DFT results

| Formula | Case | Method | Remark | Result |
|---|---|---|---|---|
| a regular Si-Si bond near the interface of SiO2 on Si0.5Ge0.5(001) strained to Si | 1.6 Å into the Si0.5Ge0.5 from interface 1, total charge 0, reaction: among the atoms of Si-Si + H2O, a step that breaks Si-Si and O-H and forms Si-O, Si-H and Si-O | HISS | one path at one site in one model; not checked against measurements | relative energy of the initial state (zero: separated neutral site and H2O gas molecule) -0.13 eV; EFS − E(site⁰) − E(H2O, gas) 0.20 eV |
| Ru(0001) at zero adsorbate coverage | etch step XeF2(g) → F (on 3 Ru) + XeF (on 2 Ru) (XeF2 breaking its Xe-F bond), surface area of 1.01 nm² per cell | rev-vdW-DF2//r2SCAN+rVV10 | not checked against measurements | energy of the product relative to the separated reactants -2.47 eV |
| reaction BN(C(CH3)(NCH(CH3)2))(CH(CH3)2)* → iPr-amd* + B* on Co(0001) | iPr-amd: N,N'-diisopropylacetamidinate | harmonic transition-state theory on r2SCAN+rVV10//rev-vdW-DF2 | the same calculation in rev-vdW-DF2 missed its lab check on barriers | log10 of the forward rate constant in s⁻¹ at 200 °C -6.8; log10 of the forward rate constant in s⁻¹ at 300 °C -3.4; log10 of the forward rate constant in s⁻¹ at 400 °C -1.0; common logarithm of the rate constant of the back reaction in s⁻¹ per site, at 300 °C and unit coverages 8.7 |
| Ruddlesden–Popper (RP) compound Ba2HfO4 | unstressed I4/mmm structure | r2SCAN+rVV10 | not checked against measurements | mean barium–ligand distance 2.857 Å; length of the shortest bond to any barium atom 2.631 Å; effective number of nearest neighbors around Ba 8.7; maximum atomic displacement of Ba relative to its ideal position 0.07 Å; mean hafnium–ligand distance 2.084 Å; length of the shortest bond to any hafnium atom 2.076 Å |
| Ti(cyclo[CCHCHCHCH])(CH3)2Cp adsorbed on Si-terminated TiSi(210) (axes b < c < a) | - | r2SCAN+rVV10//rev-vdW-DF2 | the same calculation in rev-vdW-DF2 missed its lab check | formation energy (reference species: Ti(s), CH4(g), H2(g)) 11.40 eV |
| isolated slab with 6 metal-atom layers built from bulk P42/nmc ZrO2 in the (110) orientation | O exchanged for NH on both surfaces at 1 per 26 Å² each, indexed to lattice parameters 3.6, 3.6 and 5.2 Å | r2SCAN+rVV10 | not checked against measurements; it may have no barrier to the lower form; sensitive to the arrangement of H; only metastable | absolute vacuum-level difference between the two surfaces 0.01 eV; ionisation energy change ΔIE from the bare film (bulk band-edge reference, two-face average) -0.96 eV |
| threefold-coordinated As with a dangling bond (bonded to one Al, one Ga and one In) near the interface of Al2O3 on As-terminated (001) In0.5Ga0.5As | 1.0 Å into the In0.5Ga0.5As from interface 2, the lower As-terminated (001) face of In0.5Ga0.5As against Al2O3, total charge 0, reaction: As-H + HF → As-F + H2 | r2SCAN + harmonic transition-state theory | one path at one site in one model; an end point may not be fully relaxed; more than one step, with one saddle converged; only H's modes are counted, with one too many at the saddle; no tunnelling; not checked against measurements | deuterium kinetic isotope effect (kH/kD) for the backward reaction at 125 °C 1.0; deuterium kinetic isotope effect (kH/kD) for the backward reaction at 400 °C 1.0 |
| HI on 1 ML H-capped Si(111) (one H atop each top Si) | coverage 0.87 × 10¹⁴ cm⁻², molecular state | HSE06-D3//r2SCAN+rVV10 | not checked against measurements | binding energy to the surface (negative if bound) -0.23 eV |